Relaxed structures from a DFT study of these cases:
- solid Al(acac)3; molecular crystal
- gaseous Al(acac)3

They can include metastable forms, forms that only their symmetry keeps from distorting, and reference structures, such as a clean host or a free molecule. Many lattices were held, and may come from another functional.

A free molecule (1 Al, 15 C, 21 H and 6 O atoms), relaxed in rev-vdW-DF2:
43
pbc="F F F"
H 3.556 -2.552 0.121
H -2.979 -0.433 3.1
H -0.648 2.974 -3.148
H 1.455 -3.449 -2.486
H 3.2 -3.344 -2.077
H 2.428 -2.13 -3.152
H 3.66 -0.141 2.611
H 4.09 -1.858 2.315
H 2.647 -1.423 3.29
H -2.909 -3.213 1.019
H -3.168 -2.758 2.736
H -1.627 -3.508 2.202
H -1.308 2.601 3.369
H -2.931 1.873 3.61
H -2.582 2.897 2.178
H -2.749 2.053 -3.711
H -3.582 1.288 -2.318
H -2.784 0.269 -3.523
H 1.911 3.938 -1.017
H 1.435 4.017 -2.746
H 2.704 2.875 -2.189
O 0.857 -1.177 -1.255
O 1.386 -0.3 1.257
O -0.959 -1.459 0.665
O -0.811 1.202 1.177
O -1.353 0.305 -1.291
O 1.036 1.452 -0.716
C 2.682 -1.904 0.079
C -2.228 -0.324 2.319
C -0.473 2.225 -2.377
C 1.908 -1.896 -1.093
C 2.385 -1.104 1.194
C -1.83 -1.466 1.606
C -1.701 0.954 2.068
C -1.451 1.239 -2.166
C 0.725 2.278 -1.647
C 2.288 -2.763 -2.262
C 3.26 -1.149 2.417
C -2.431 -2.809 1.925
C -2.171 2.14 2.865
C -2.711 1.229 -2.989
C 1.743 3.349 -1.933
Al 0.028 0.004 -0.029
